r2SCAN+rVV10 predicts that the band of the umbrella of CH3 bonded to Al (the lower in wavenumber of 2 such; one mode per cell) at the reacting site after the step O-SiMe3* + Al2Me6 → O-Al2Me5* + SiMe4 (earlier: SiMe3(NMe2) binds at O-H and loses NMe2 as HNMe2) on hydroxylated α-Al2O3(0001), with 15.3 bridging OH per nm² (1.4 nm² cell) (remark: not checked against measurements; the product may have lower forms) has an infrared intensity per cell for polarization perpendicular to the surface of 26 km/mol.
rev-vdW-DF2 gives SiH3N(CH3)2 adsorbed on Si-terminated MnP-type RhSi(011) (axes b < a < c) precovered with 7.6 Cl per nm² (1.58 nm² cell) (remark: the layer rearranges into a higher form than its reference, and a lower one may exist) a maximum Si–H bond distance in the adsorbate of 1.71 Å.
DFT (r2SCAN) predicts that an Ir interstitial (Ir_i) in nickel monosilicide [Pnma, #62] (remark: not checked against measurements; it pushes an atom of Ni off its site) has a solution energy of Ir relative to bulk Ir of 0.18 eV.
ωB97M-V//r2SCAN+rVV10 predicts that the ligand transfer F* + Zn(C2H5)2 → C2H5* + ZnF(C2H5), which hands C2H5 to a top Zr atom (originally bonded to 6 F) on β-phase ZrF4(-111) (1.80 nm² cell) (remark: r2SCAN+rVV10 missed its lab check on barriers; a lower path may exist) has an E_a from the adsorbed state of 0.46 eV, a relative energy of the transition state, with the separated reactants as zero of -0.17 eV and a transition-state energy relative to the adsorbed products of 0.14 eV.
DFT (r2SCAN) gives an O vacancy with 2 N in place of 2 O beside it near the interface of amorphous SiO2 on amorphous InGaZnO4 (1.6 Å into the amorphous SiO2 from interface 1) (remark: one site in one model; one charge is only metastable; includes a wider rearrangement of the stack; an unsure charge correction; the same calculation in HSE06 missed its lab check) an ε(+6/+5) − E_VBM, a-InGaZnO4 of -0.48 eV, an ε(+6/+4) − E_VBM, a-InGaZnO4 of -0.47 eV and an ε(+5/+4) − E_VBM, a-InGaZnO4 of -0.46 eV.
PBEsol ΔSCF on r2SCAN+rVV10 geometries predicts that a C atom (bonded to 2 H and 2 C; one of 2 alike) of intact adsorbed Ru(EtCp)2 on hydroxylated monoclinic ZrO2(-111), with 4.5 bridging OH per nm² (coverage 0.75 per nm²) (remark: not checked against measurements) has a core-level C 1s binding-energy shift (relative to C bonded to 2 H and 2 C in gaseous Ru(EtCp)2) of -0.56 eV.
r2SCAN+rVV10 predicts that a single Mg adatom on bare CoSi2(111), ending in a Si-Co-Si trilayer has a shortest adatom–Si bond length at the global-minimum site of 2.61 Å, a z_ad − z_top(clean) at the lowest-energy site of 1.25 Å, a Bader charge at the lowest-energy site of 1.54 e and a Hirshfeld spin moment (absolute value) of the adsorbed atom at its global-minimum adsorption site of 0.00 μB.
LC-ωPBE-D3(BJ)/SMD//B3LYP-D4 predicts that the aqueous cleavage of the In-N bond of In(NH2)2(NH3)-NHIn(NH2)2(NH3) (a cluster model of InN) by H2O2 (keeping its O-O bond) (3 further explicit waters, etchant at 1 mol/L, a path on which the metal first binds the new group) (remark: this method missed its lab check; the metal has fewer neighbors than in many solids, so may react far more easily than its film; the metal may hold too few waters; ωB97M-V's barriers on metals are below measured ones; forms with a further bridge, which can be much lower, were left out) has a Gibbs energy of activation at 25 °C taken as the largest increase from the reactants or any preceding minimum of 46.3 kJ mol⁻¹ and a lg(k/s⁻¹) per bond from Eyring theory at 25 °C and c(etchant) = 1 mol/L of 4.7.
hybrid DFT (HSE06) predicts that a defect pair of a Be-for-B substitution and the B vacancy (Be_B–V_B) in h-boron nitride [P6_3/mmc, #194] (at the measured lattice, charge -1, spin 1/2, about C1 symmetry, nucleus: N with 3 B at 1.43 to 1.45 Å, 2.36 Å from the atom with the most spin) has a ¹⁴N isotropic hyperfine coupling constant of 14.1 MHz, a ¹⁴N dipolar HFCC A_dip (A∥ = A_iso + 2A_dip) of 2.74 MHz, a ¹⁴N quadrupole coupling constant e²qQ/h of 0.36 MHz, an asymmetry parameter of the electric-field-gradient (EFG) tensor of 0.85, a spin-up minus spin-down electron count in the atom's Voronoi cell of 0.043 electrons and a l = 0 projected spin population in the atom's PAW sphere of 0.005 electrons.
r2SCAN+rVV10 predicts that the etch step Cl2(g) → Cl (on a further Si) + Cl (on a further Si), with the surface's Si-Si and Si-Si parted, and Si-H formed (the first reaction of Cl2 near the Ge-Si back bond of (*Si)GeCl3) on Si(111) covered by 1 ML H (one per top Si atom) (1.15 nm² cell) (remark: this method missed its lab check on barriers; another bond may react more easily) has an E_a from the adsorbed state of 0.65 eV, a relative energy of the transition state, with the separated reactants as zero of 0.38 eV, a backward reaction barrier of 1.21 eV and an E_a,overall (largest rise from any state to a later one) of 0.65 eV.
r2SCAN+rVV10 gives the reaction Sn(CH3)2* + F* + CH4(g) → Sn(CH3)3* + HF(g) at a top Sn atom (originally bonded to 5 O and 1 F) on fluorinated rutile SnO2(110) (9.3 F/nm²) (1.29 nm² cell) (remark: not checked against measurements; a state may be metastable; sensitive to the slab's thickness) a ΔE_uptake of the ligand of 1.56 eV.
DFT (r2SCAN) predicts that interstitial He in Pd [Fm-3m] (most stable site, He next to 6 Pd) (remark: run without spin, though r2SCAN would give the crystal moments; rough, from a coarse k-mesh) has a defect relaxation volume of 8.6 Å³.
DFT-PBEsol gives Ge segregant at the N-terminated Ru(0001)/TiN(111) coincidence interface (one solute atom per 1.01 nm², matched at 16:13 surface cells, rotated by 13.9°, TiN strained by 0.3% and 0.3%) (remark: the same calculation in r2SCAN missed its lab check; an idealized interface, with no sites tried inside the TiN) a Δ(2γ_int) per solute atom in the Rice-Wang model, solute on the Ru fracture surface (negative = embrittling) of -1.31 eV.
PBEsol on r2SCAN geometries gives Hf on Ta's site in Ta2N [P-31m] (rich limits set by the pure elements or spontaneous vacancies, ignoring other compounds) (remark: not checked against measurements) a defect formation energy of dissolved Hf, Ta-rich chemical potentials, bulk Hf reference of -0.63 eV and a defect formation energy of dissolved Hf, N-rich chemical potentials, bulk Hf reference of -2.21 eV.
ωB97M-V//ωB97X-D3(BJ) predicts that the gas-phase dissociative ionization e⁻ + Cr(C2H4)(CO)5 → Cr(CO)5⁺ + C2H4 + 2 e⁻ (remark: not checked against measurements; far from the other functionals; the double hybrid and the other functionals disagree; a ground state's spin is unsure) has an E_th (thermochemical, 0 K) of 8.56 eV.
DD-r2SCAN + one-dimensional multiphonon theory with HSE06 coupling predicts that a Te-for-O substitution (Te_O) in wurtzite zinc(II) oxide [P6_3mc, #186] (net spin 0 μB at charge +2 and 1 μB at charge +1) (remark: a lower electronic state was found; one vibration describes it poorly; from an extrapolated curve; other routes probably dominate; such values missed their lab check badly, and real capture can be far faster) has a direct nonradiative multiphonon electron capture cross section at T = 300 K, initial charge state +2 of 6e-16 cm².
r2SCAN ΔSCF on r2SCAN+rVV10 geometries predicts that an N atom (bonded to 2 C and Si; N-C 1.46 to 1.47 Å, N-Si 1.72 Å) of intact adsorbed SiH2(NEt2)2 on Ru(0001) with 1 ML of H in fcc sites (coverage 0.63 per nm²) (remark: its lab check passed, but had no case like this; at best metastable, as a reacted form is lower) has a N 1s core-level binding energy (CLBE, Fermi-level reference, aligned to one measured peak) of 398.02 eV.
RPBE on r2SCAN geometries gives a primary Ga recoil in gallium antimonide [F-43m, #216] (bonded to 4 Sb, 144-atom cell at 0 K, kicked along [0.27 -0.77 1], 48° from pointing at a bonded neighbour, on a line that passes 1.1 Å from the Ga atom 4.2 Å ahead, one trajectory after a recoil of 7.57 eV) (remark: not checked against measurements) an excess energy of the relaxed damaged cell over the undamaged cell of 3.14 eV.
DD-PBE0 on r2SCAN geometries gives an excess Mo atom in BPSG with B:P:Si = 3:2:14 (mean over cells' lowest sites) (remark: not checked against measurements; the glass is a bond-switching model; this method may prefer other sites) a transition level ε(+2/+1) measured from the VBM of 5.71 eV.
ωB97M-V//ωB97X-D3(BJ) gives the gas-phase protolysis Sc(MeCp)3 + N2H4 → Sc(NH2NH)(MeCp)2 + MeCpH (MeCpH: 1-methylcyclopentadiene) (remark: this method missed its lab check on activation energies) a ΔH‡ (298 K, singlet path, vs. separated reactants) of 21.2 kJ mol⁻¹.
DFT (r2SCAN) predicts that a Ga atom (bonded to 4 O; to 5 O without the defect; 2.93 Å from the defect) at interstitial H (charge +1; as a hydroxyl; nearest metals Ga at 2.4 Å, Ga at 2.6 Å, Ga at 2.9 Å, Ga at 2.9 Å and In at 3.1 Å) in amorphous In-Ga oxide (In:Ga = 1:5) (remark: not checked against measurements; a learned potential made the glass; includes a lasting rearrangement of the glass; without the cell's charged background, about 0.2 eV higher per unit of positive charge; with the core hole its sign may differ) has an initial-state Ga 1s core-level binding energy shift relative to the Ga average in the defect-free film of -0.18 eV and a Ga 1s binding energy shift without final-state effects, relative to the same atom in the absence of the defect of -0.05 eV.
DD-PBE0 on HSE06 geometries gives a defect pair of a Nb-for-Hf substitution and a Sn-for-Hf substitution (Nb_Hf–Sn_Hf) in baddeleyite-type hafnium dioxide (charge -2, spin 1/2, about C1 symmetry, nucleus: O with 1 Hf at 2.01 Å, 1 Nb at 2.02 Å and 1 Sn at 2.25 Å, 2.02 Å from the atom with the most spin) a ¹⁷O isotropic hyperfine coupling constant of 4.24 MHz, a ¹⁷O dipolar hyperfine coupling T (A∥ = a_iso + 2T) of -5.01 MHz, an e²qQ/h for ¹⁷O of 1.97 MHz and a spin-up minus spin-down electron count in the atom's Voronoi cell of 0.041 electrons.
DFT (r2SCAN) gives a Zn atom (bonded to 4 O; to 5 O without the defect; 2.21 Å from the defect) at an O vacancy (charge +2; the missing O was bonded to 3 In and 1 Zn; nearest metals In at 2.0 Å, Zn at 2.2 Å, In at 2.4 Å, In at 2.5 Å and In at 3.5 Å) in indium zinc oxide (amorphous, 1 In per 1 Zn) (remark: such values missed their lab check; a learned potential made the glass) a ⁶⁷Zn NMR quadrupolar coupling parameter C_Q of 20.9 MHz and an EFG tensor asymmetry of 0.40.
optB88-vdW//rev-vdW-DF2 predicts that RuCl2(CO) on Al/Ru-terminated RuAl(110) (remark: the same calculation in rev-vdW-DF2 missed its lab check) has an E_f [Ru(s)/CH4(g)/H2O(g)/HCl(g)/H2(g) references] of -0.77 eV.